DFT results

* ordered GeTe$_{0.5}$Se$_{0.5}$ (Pm): HSE06 with spin–orbit coupling intrinsic S(300 K) along the σ$_{max}$ axis 100 μV K⁻¹, intrinsic S(600 K) along the σ$_{max}$ axis 136 μV K⁻¹, intrinsic S(900 K) along the σ$_{max}$ axis 133 μV K⁻¹, 300 K undoped thermopower along the axis of second-highest σ -131 μV K⁻¹, 600 K undoped thermopower along the axis of second-highest σ 56 μV K⁻¹, 900 K undoped thermopower along the axis of second-highest σ 11 μV K⁻¹
* BiSbTe$_{3}$ (P2$_{1}$/m): HSE06 with spin–orbit coupling intrinsic S(300 K) along the σ$_{max}$ axis -198 μV K⁻¹, intrinsic S(600 K) along the σ$_{max}$ axis -80 μV K⁻¹, intrinsic S(900 K) along the σ$_{max}$ axis -54 μV K⁻¹, 300 K undoped thermopower along the axis of second-highest σ -52 μV K⁻¹, 600 K undoped thermopower along the axis of second-highest σ -79 μV K⁻¹, 900 K undoped thermopower along the axis of second-highest σ -83 μV K⁻¹